Calculated properties

Compound, Symmetry, System, Theory, Remark, Result
rocksalt magnesium oxide, -, "substitutional Ni impurity at the Mg site (NiMg), neutral, 2 unpaired electrons", r2SCAN, -, Ni self-force constant (same in all directions) 12.7 eV/Å²
diamond cubic silicon, -, "Ni substitutional (NiSi), neutral", r2SCAN, "rough, as its electronic state depends on the k-points; rough, as an atom is too loosely held to be harmonic", on-site force constant of Ni along the softest direction 9.5 eV/Å²; Ni self-force constant in the principal direction of intermediate stiffness 9.8 eV/Å²; on-site spring constant k_max of nickel in the direction of greatest stiffness 15.8 eV/Å²
BN, F-43m, "interstitial Ni, charge +2, 2 unpaired electrons", PBEsol, "rough, as a distortion around the defect is nearly unstable", Ni self-force constant (same in all directions) 40.8 eV/Å²
cubic BAs, F-43m, "interstitial Ni, neutral", r2SCAN, "rough, as an atom is too loosely held to be harmonic", Ni self-force constant (same in all directions) 3.0 eV/Å²
zincblende indium phosphide, -, "Ni at an interstitial site (Niᵢ), neutral", r2SCAN, -, on-site force constant of Ni along the softest direction 1.9 eV/Å²; Ni self-force constant in the principal direction of intermediate stiffness 1.9 eV/Å²; on-site spring constant k_max of nickel in the direction of greatest stiffness 2.3 eV/Å²